We ran HSE on Cs3SiF7 (P4/mbm, #127) and found that its computed band gap Eg is 7.89 eV.